Simulation summary

GaSb (gallium antimonide) (space group F-43m), primary knock-on gallium atom, 4-fold coordinated by Sb, 144 atoms in the cell, 0 K, knock-on direction ≈3° from [100] and 53° from an outward bond vector, Sb atom 4.7 Å ahead and 2.0 Å off that line, one run with recoil energy 13.1 eV
functional: r2SCAN molecular dynamics
potential energy increase ΔU with respect to the ideal lattice after 655.84 fs: 8.53 eV
potential energy increase ΔU with respect to the ideal lattice after 978.34 fs: 7.23 eV
potential energy increase ΔU with respect to the ideal lattice after 1465.84 fs: 4.46 eV

amorphous gallium-zinc oxide (2:1 Ga:Zn), Zn atom (bonded to 3 O and 1 H; to 4 O without the defect; 1.92 Å from the defect) at an O vacancy holding one H (charge +1; as H on metal; the missing O was bonded to 2 Ga and 1 Zn; nearest metals Ga at 1.9 Å, Zn at 2.0 Å, Ga at 2.5 Å, Ga at 2.5 Å and Zn at 3.5 Å)
functional: r²SCAN
remark: not checked against measurements; a learned potential made the glass; includes a lasting rearrangement of the glass; without the cell's charged background, about 0.2 eV higher per unit of positive charge; with the core hole its sign may differ
ΔEB(Zn 1s, initial state) with respect to the pristine-film Zn average: 0.20 eV
ΔEB(Zn 1s, initial state) with respect to the same site in the defect-free cell: 0.79 eV

amorphous In-Ga-Zn-O (In:Ga:Zn = 2:1:2), O atom (bonded to 2 Ga and 2 Zn at 1.91 to 2.16 Å), undefected host, quenched structure no. 7
functional: r²SCAN
remark: such values missed their lab check; a learned potential made the glass
¹⁷O quadrupole coupling C_Q (eQV_zz/h): 1.66 MHz
EFG asymmetry parameter η: 0.42

CF2 adsorbed on hydroxylated α-Al2O3(1-102), with 4.1 terminal OH and 4.1 bridging OH per nm², non-dissociative adsorption, θ = 0.82 nm⁻²
functional: r2SCAN+rVV10
remark: at best metastable, as a reacted form is lower in r2SCAN+rVV10
surface deformation energy: 1.12 eV
adsorbate distortion energy: 0.17 eV
adsorbate-surface interaction energy relative to the deformed fragments: -3.05 eV
non-local van der Waals contribution to the adsorption energy: -0.21 eV
ΔZPE of adsorption: 0.10 eV
highest-frequency harmonic mode of the adsorbate: 1173 cm^-1

Si0.5Ge0.5(100)-(2×1) with the dangling bond of every dimer atom saturated by one Cl, surface Ge atom (bonded to Cl and 2 Ge, and to F of the adsorbate; 2.1 Å below the adsorbate-free surface's top heavy atom) beside reacted XeF2 (split into Xe (with no bond to the surface), F (on Ge and Si) and F (on Si)), θ = 0.82 nm⁻²
functional: r2SCAN on r2SCAN+rVV10 geometries
remark: one random arrangement of the alloy; other products may be lower
Bader atomic charge q(Ge) in the electronic ground state: 0.88 e
Ge Bader charge (core-hole state, incl. hole charge): 0.77 e

amorphous In-Ga-Zn-O (In:Ga:Zn = 5:1:3), O atom (neighbours Zn at 2.02 Å (which has 5 O), In at 2.03 Å (5 O), In at 2.05 Å (6 O)), quenched structure 5, no defects, broadening of 1 eV, energy axis shifted so the ZnO peak matches experiment
functional: r2SCAN with a full core hole
remark: not checked against measurements; a learned potential made the glass
O K-edge XAS peak cross-section (1st of 3 peaks): 0.98 Mb
O K-edge XAS peak cross-section (peak 2 of 3): 0.81 Mb
photoabsorption cross-section σ at the 3rd of 3 O K-edge peaks: 0.57 Mb

bare Ir(111) surface, band of the rock of CH3 bonded to Si (mixed with the antisymmetric Si-C stretch of CH3 bonded to Si; the 2nd highest in wavenumber of 3 such; 2 modes per cell) at the reacting site before the step Cl* + SiMe3* → SiMe3Cl (earlier: SiMe3Cl dissociates at its bond to Cl), 1.0 nm² surface cell
functional: r2SCAN+rVV10
remark: such values missed their lab check in r2SCAN+rVV10
intensity-weighted mean harmonic frequency: 728 cm^-1

amorphous indium-gallium oxide (1:2 In:Ga), O atom (bonded to 3 Ga; 3.02 Å from the defect) at interstitial H (charge -1; as H on metal; nearest metals Ga at 1.7 Å, In at 1.9 Å, In at 2.4 Å, Ga at 2.9 Å and Ga at 3.4 Å)
functional: LAK on r2SCAN geometries
remark: such values missed their lab check; a learned potential made the glass; usually not the lowest form at this charge
¹⁷O quadrupole coupling C_Q (eQV_zz/h): 5.59 MHz

amorphous Ga-Zn oxide (Ga:Zn = 5:1), Zn atom (bonded to 4 O; 3.38 Å from the defect) at an O vacancy (charge +2; the missing O was bonded to 2 Ga and 1 Zn; nearest metals Zn at 2.1 Å, Ga at 2.4 Å, Ga at 2.6 Å, Ga at 2.9 Å and Ga at 3.2 Å)
functional: HSE06 on r2SCAN geometries
remark: such values missed their lab check; a learned potential made the glass
QCC C_Q for Zn-67: 43.3 MHz

diffusion of the Si vacancy along the coincidence interface of tetragonal WSi2(110) with Si-terminated 3C-SiC(111), matched at 4:9 surface cells, rotated by 0.2°, SiC strained by -1.7% and -2.5%
functional: r²SCAN
remark: this method missed its lab check; an idealized interface
segregation energy of the defect from the WSi2 lattice interior (negative = trapped at the boundary): 0.07 eV

solid C6H18Cl2NSbSi2 (SMILES C[Si](C)(C)[N]([Sb]([Cl])[Cl])[Si](C)(C)C), crystal of discrete molecules packed in P-1, 4 f.u. in the primitive cell
functional: r2SCAN+rVV10//rev-vdW-DF2
remark: the same calculation in rev-vdW-DF2 missed its lab check on differences between like compounds
electronic energy change on sublimation (no vibrational terms): 103.3 kJ mol⁻¹
sublimation enthalpy at 298 K from the static energy with a −2RT correction: 98.3 kJ mol⁻¹

tetragonal barium titanate (space group P4mm), Mn interstitial defect
functional: r²SCAN
remark: the perfect host is probably unstable at 0 K
Mn–O nearest-neighbour bond length for charge +2: 1.89 Å